Computed values

formula, symmetry, theory, volume [Å³/atom]
Sc4InGaN6, "C2/m, no. 12", DFT (PBEsol), 11.1